DFT results

Task: estimate the HSE06 hybrid DFT result for BaInBO3F2 [P63/m].
Answer: mean electron mass 0.50 m_e

Q: What does rVV10 give for MgSnS<sub>2</sub> [P6<sub>3</sub>mc]?
A: The mean electron mass is 0.42 m_e.

Task: estimate the r2SCAN meta-GGA result for Sc<sub>5</sub>InAlN<sub>7</sub> [R3m].
Answer: mean electron mass 0.42 m_e

Task: estimate the r2SCAN meta-GGA result for BaGeTe2 [R-3m].
Answer: mean electron mass 0.23 m_e

Q: What does r2SCAN meta-GGA give for CsBe<sub>4</sub>As<sub>3</sub> [P4/mmm]?
A: The mean electron mass is 0.36 m_e.

Q: What does r2SCAN+rVV10 give for CaPbHfZrO<sub>6</sub> [Cm]?
A: The mean electron mass is 0.55 m_e.

Q: What does DFT (PBEsol) give for Fr<sub>2</sub>Rb<sub>2</sub>CuAg<sub>3</sub>Te<sub>4</sub> [Cm]?
A: The mean electron mass is 0.06 m_e.

Task: estimate the DFT (PBEsol) result for Rb<sub>3</sub>BiSe<sub>4</sub> [I-43m].
Answer: mean electron mass 0.55 m_e

Task: estimate the DFT (PBEsol) result for Ag<sub>2</sub>AlF<sub>5</sub> [Immm].
Answer: mean electron mass 0.54 m_e

Task: estimate the PBEsol+D3(BJ) result for LiMgP [R-3m].
Answer: mean electron mass 0.31 m_e

Task: estimate the r2SCAN meta-GGA result for Mg2HgZn3S6 [P3m1].
Answer: mean electron mass 0.23 m_e

Task: estimate the r2SCAN meta-GGA result for KRbSe [F-43m].
Answer: mean electron mass 0.34 m_e

Q: What does r2SCAN meta-GGA give for ordered LiGaS<sub>1.5</sub>Se<sub>0.5</sub> [C2]?
A: The mean electron mass is 0.35 m_e.

Task: estimate the HISS+SOC result for AgHg<sub>2</sub>InSe<sub>4</sub> [Cm].
Answer: mean electron mass 0.07 m_e

Task: estimate the DFT (PBEsol) result for BaZrSiO<sub>5</sub> [C2/c].
Answer: mean electron mass 1.08 m_e

Q: What does optPBE-vdW give for ordered RbIn<sub>0.5</sub>Al<sub>0.5</sub>S<sub>2</sub> [P2/m]?
A: The mean electron mass is 0.37 m_e.

Task: estimate the r2SCAN meta-GGA result for Na2CaGeCl6 [R3].
Answer: mean electron mass 1.57 m_e

Task: estimate the DFT-LDA result for Te2AsPSe [C2/m] (remark: doubtful: the gap is so narrow that the bands may be inverted).
Answer: mean electron mass 0.09 m_e

Q: What does r2SCAN meta-GGA give for Mg2Zn3S4Se [I-4m2]?
A: The mean electron mass is 0.22 m_e.

Task: estimate the r2SCAN+rVV10 result for BaSrC2O6 [P21/m].
Answer: mean electron mass 0.82 m_e

Task: estimate the DFT (PBEsol) result for BaSrB<sub>2</sub>O<sub>5</sub> [P1].
Answer: mean electron mass 0.51 m_e

Q: What does AM05 give for Sr<sub>2</sub>ScNbO<sub>6</sub> [C2/m]?
A: The mean electron mass is 0.71 m_e.

Task: estimate the DFT-LDA result for CuIn<sub>4</sub>AlSe<sub>8</sub> [P-42m] (remark: doubtful: the gap is so narrow that the bands may be inverted).
Answer: mean electron mass 0.07 m_e

Task: estimate the TASK result for Cu<sub>2</sub>TiF<sub>6</sub> [P-31m] (remark: doubtful).
Answer: mean electron mass 5.16 m_e